HSE06 run on 4H-SiC in P63mc, interstitial F next to interstitial O, in its lowest form at each charge (remark: not checked against measurements) finished: change in defect formation energy at -1.5% volumetric strain under hydrostatic deformation, charge state -1, Fermi level at the VBM = 359 meV, change in defect formation energy at +1.5% volumetric strain under hydrostatic deformation, charge state -1, Fermi level at the VBM = -349 meV, E_form(ε_biax = -2%) − E_form(ε_biax = 0), (001) plane, q = -1, E_F = E_V = 325 meV, E_form(ε_biax = +2%) − E_form(ε_biax = 0), (001) plane, q = -1, E_F = E_V = -488 meV, strain-induced shift in formation energy for the lowest-energy defect orientation, uniaxial stress along [100], -1% strain, q = -1, E_F = E_VBM = -22 meV, strain-induced shift in formation energy for the lowest-energy defect orientation, uniaxial stress along [100], +1% strain, q = -1, E_F = E_VBM = -131 meV
HSE06 ΔSCF on r2SCAN+rVV10 geometries run on F-terminated amorphous Al2O3 (7.2 F nm⁻²), Ga atom (bonded to 3 C, and to O of the surface) of intact adsorbed GaMe3, coverage = 0.90/nm2 (remark: its lab check passed, but had no case like this; one small patch, and a learned potential made the glass; the surface is metastable, as it has a lower form; its calibration, in a metal, may not carry over; at best metastable, as a reacted form is lower; a bond of the surface opens) finished: Ga 2p3/2 binding energy (referenced to the vacuum level of the adsorbate-free surface, calibrated to one measured line) = 1124.12 eV
RPBE + defect scattering theory run on trigonal Cu2Al3 in No. 164, substitutional O (O_Cu) in the off-centre configuration (remark: not checked against measurements; another form has nearly the same energy) finished: average residual resistivity per at.% over crystal directions, dilute limit = 20.3 μΩ cm per at.%
r2SCAN+rVV10 run on ZrO2 (polar orthorhombic Pca2₁) doped with Ba on 3.12% of the cation sublattice and charge-balanced by vacancies on 1.56% of O sites, fully relaxed Zr31BaO63 supercell, one special quasi-random structure finished: one third of the trace of the static dielectric tensor at fixed strain = 25.3, ε_11^S (static, a = long axis) = 21.9, constant-strain static dielectric constant, b-axis component = 26.4, ε_33^S (static, polar axis c) = 27.7
CCSD(T)//ωB97X-D3(BJ) run on gas-phase electron-impact dissociative ionization AsH + e⁻ → As⁺ + H + 2e⁻ (remark: not checked against measurements; an atom's spin-orbit lowering may be too small) finished: 0 K thermochemical limit for the reaction = 12.48 eV
rev-vdW-DF2//r2SCAN+rVV10 run on a-Si3N4 with 4.3 NH2/nm² and 4.3 NH/nm², reaction N-H* + Ru(tmm)(CO)3 → N-Ru(CO)3(tmm·H)* (Ru(tmm)(CO)3 = tricarbonyl(trimethylenemethane)ruthenium) at a full inhibitor layer of hexafluoroacetylacetone (enol) (bound by Hhfac + NH2* → C5HO2F6* + NH3; 1.7 per nm²), less one molecule per cell,, 1.16 nm² periodic slab model (remark: not checked against measurements; its edge-sharing tetrahedra may be unusually reactive; one patch of a glass that a learned potential made; the slab has a lower form) finished: transition-state energy relative to the separated reactants = 0.41 eV, surface reaction barrier starting from the adsorbed state = 1.07 eV, transition-state destabilization by the inhibitor (positive if raised), inhibited minus uninhibited surface at their respective best sites = 0.02 eV, ΔE, separated reactants → adsorbed products = -0.27 eV
ωB97M-V//ωB97X-D3(BJ) run on gas-phase dissociative electron attachment e⁻ + ZrCpBr2 → ZrBr2 + Cp⁻ (remark: not checked against measurements) finished: 0 K thermochemical limit for the reaction = 3.03 eV
harmonic transition-state theory on rev-vdW-DF2 run on conversion of adsorbed CH2C(O)CCHCHC and adsorbed oxygen into adsorbed CHC(O)CCHCHC and adsorbed OH on Rh(211) (remark: this method missed its lab check on barriers) finished: log10 of the forward rate constant in s⁻¹ at 200 °C, per site at unit coverages = 0.4, log10 of the forward rate constant in s⁻¹ at 300 °C, per site at unit coverages = 2.6, log10 of the forward rate constant in s⁻¹ at 400 °C, per site at unit coverages = 4.1, base-10 logarithm of the per-site reverse rate constant in s⁻¹ at 300 °C and unit coverages = 1.3
r2SCAN + T-matrix and Boltzmann transport run on wurtzite ZnO in P63mc, Er on Zn's site, charge +1, no free-carrier scattering, averaged over directions (remark: this method missed its lab check on dopants that give free carriers; the defect's scattering is probably a little low) finished: κ_lat(300 K) at a defect concentration of 1×10¹⁷ cm⁻³ = 48.0 W/m·K, phononic thermal conductivity at room temperature with 1 × 10¹⁸ defects per cubic centimeter = 47.1 W/m·K, phonon contribution to the thermal conductivity at room temperature with 1 × 10¹⁹ defects per cm³ = 41.7 W/m·K, lattice heat conductivity for 1 × 10²⁰ defects per cubic centimetre at room temperature = 26.5 W/m·K, κ_lat(300 K) at a defect concentration of 1×10²¹ cm⁻³ = 10.1 W/m·K
optB88-vdW//rev-vdW-DF2 run on dissociation of adsorbed HN(CH3)2 into N(CH3)2* and H* on Si-terminated C54 TiSi2(111) (remark: the same calculation in rev-vdW-DF2 missed its lab check) finished: activation barrier relative to the adsorbed reactant = 0.91 eV, transition-state energy relative to the gas-phase reactant = -0.09 eV
CCSD(T)//ωB97X-D3(BJ) run on gas-phase ion-pair formation e⁻ + Mg(allyl) → Mg⁺ + allyl⁻ + e⁻ (remark: not checked against measurements) finished: 0 K thermochemical limit for the reaction = 7.73 eV
ωB97X-D3(BJ) run on gaseous TiCl4(OH2)⁺, doublet, cation of: aquatetrachlorotitanium finished: zero-point energy E_ZP = 0.840 eV, lowest normal-mode frequency (harmonic) = 35 cm⁻¹, highest harmonic frequency = 3862 cm⁻¹
rev-vdW-DF2 run on Co(NO) adsorbed on Si-terminated CoSi2(111) finished: smallest bond length between Co of the adsorbate and Si of the surface = 2.34 Å, shortest Co_ads–Co_surf distance = 2.65 Å, r(Co–N) within the adsorbate = 1.64 Å, r(N–O) within the adsorbate = 1.16 Å
r2SCAN-D4//ωB97X-D3(BJ) run on gas-phase dissociative ionization e⁻ + BBr3(PMe3) → BBr2(PMe3) + Br⁺ + 2 e⁻ (remark: not checked against measurements) finished: 0 K thermochemical limit for the reaction = 15.57 eV
ωB97M(2)//PBE0-D3(BJ) run on the gas-phase reaction Al(iBu)3 → Al(iBu)2 + iBu (remark: not checked against measurements) finished: BDE_298 = 337.7 kJ mol⁻¹
LAK on r2SCAN geometries run on amorphous InGaZnO4 generated with a cooling rate of 3 K/ps, O atom (bonded to 1 In and 4 Zn; 3.44 Å from the defect) at an O vacancy holding one H (charge +1; as H on metal; the missing O was bonded to 2 In and 1 Zn; nearest metals Zn at 1.8 Å, In at 2.1 Å, In at 2.1 Å, Ga at 3.3 Å and Zn at 3.5 Å) (remark: such values missed their lab check; a learned potential made the glass) finished: ¹⁷O NMR quadrupolar coupling parameter C_Q = -2.27 MHz
HISS + transition-state theory with a kT/h prefactor run on a-HfO2/a-InGaZn4O7 interface with a nearby oxygen vacancy, 0.6 Å into the amorphous InGaZn4O7 from interface 1, total charge +1, reaction: H in the O vacancy → the vacancy + H on a nearby anion (remark: one path at one site in one model; not checked against measurements) finished: log10 k_f (k_f in s⁻¹, ZPE-corrected) at 125 °C = -0.6, log10 k_f (k_f in s⁻¹, ZPE-corrected) at 400 °C = 5.2
r2SCAN with spin–orbit coupling run on orthorhombic Pd2B in No. 58, DFT-r2SCAN optimised structure, c_0 < a_0 < b_0 finished: resistivity–mean free path product for transport along a, constant-λ approximation = 13.1 ×10⁻¹⁶ Ω m², product of bulk resistivity and electron mean free path for current along b, with constant mean free path = 7.82 ×10⁻¹⁶ Ω m², product of bulk resistivity and electron mean free path for current along c, with constant mean free path = 22.4 ×10⁻¹⁶ Ω m², product of bulk resistivity and electron mean free path ρ_0λ (constant λ, conductivity averaged over directions) = 12.1 ×10⁻¹⁶ Ω m²
harmonic transition-state theory on r2SCAN+rVV10//rev-vdW-DF2 run on the reaction Al(C2H5)F* → AlF* + C2H5* on Al/Ni-terminated NiAl(110) (remark: the same calculation in rev-vdW-DF2 missed its lab check on barriers; the saddle has no imaginary mode on a rigid slab) finished: log₁₀ of the forward rate constant k_f (s⁻¹) at 200 °C = 3.6, log₁₀ of the forward rate constant k_f (s⁻¹) at 300 °C = 5.1, log₁₀ of the forward rate constant k_f (s⁻¹) at 400 °C = 6.2, base-10 logarithm of the per-site reverse rate constant in s⁻¹ at 300 °C and unit coverages = 12.0
r2SCAN + transition-state theory with a kT/h prefactor run on a-Al2O3/a-InGaZn4O7 interface with a nearby oxygen vacancy, 1.4 Å into the amorphous InGaZn4O7 from interface 2, total charge 0, reaction: the O vacancy + H2 → 2 H on its cations (remark: one path at one site in one model; the reactants have a lower arrangement; not checked against measurements) finished: log10 k_f (k_f in s⁻¹, ZPE-corrected) at 125 °C = 7.5, log10 k_f (k_f in s⁻¹, ZPE-corrected) at 400 °C = 10.0
PBE0-D3(BJ)/SMD//B3LYP-D4 run on aqueous oxidation of the Ge-H bond of GeH(GeH3)2-H (a cluster model of germanium) by peracetic acid with HF, one-step oxidation by 1 molar preassociated etchant with 3 added explicit waters (remark: this method missed its lab check; B3LYP-D4 and ωB97M-V disagree, so the saddle may be misplaced; ωB97M-V's barriers for Ge and SiGe are far above those from measured etch rates) finished: Gibbs free energy barrier at 25 °C (largest rise from the reactants or any preceding minimum) = 91.7 kJ mol⁻¹, decadic logarithm of the Eyring–Polanyi rate per bond in s⁻¹ at 25 °C with the pre-formed etchant complex at 1 mol dm⁻³ = -3.3
RPBE//rev-vdW-DF2 run on the reaction Al(CH3CH(CH2)CH3)3Cl* → Al(CH3CH(CH2)CH3)2Cl* + CH3CH(CH2)CH3* on Al/Rh-terminated RhAl(110) finished: activation barrier relative to the adsorbed reactant = 0.39 eV
HSE06 run on interstitial H near the interface of SiO2 on Si0.5Ge0.5(001) strained to Si, 5.6 Å into the amorphous SiO2 from interface 1, bonded to 1 O at charge +1, bonded to 1 Si at charge -1, Fermi level at the VBM of Si0.5Ge0.5, against H2 molecules (remark: one site in one model; its depth differs with its charge; not checked against measurements) finished: E_f (q = -1) = 2.27 eV
r2SCAN run on amorphous multicomponent oxide with In, Ga and Zn cations in a mole ratio of 2:1:1, Ga atom (bonded to 4 O; 2.78 Å from the defect) at an O vacancy holding one H (charge +1; as H on metal; the missing O was bonded to 2 In and 1 Ga; nearest metals In at 2.1 Å, In at 2.1 Å, Ga at 2.8 Å, Zn at 3.7 Å and Ga at 3.9 Å) (remark: not checked against measurements; a learned potential made the glass; includes a lasting rearrangement of the glass; without the cell's charged background, about 0.2 eV higher per unit of positive charge; with the core hole its sign may differ) finished: ΔE_B(Ga 1s, initial state) with respect to the pristine-film Ga average = -0.27 eV, Ga 1s BE shift (initial state only, same atom, defective minus pristine) = -0.11 eV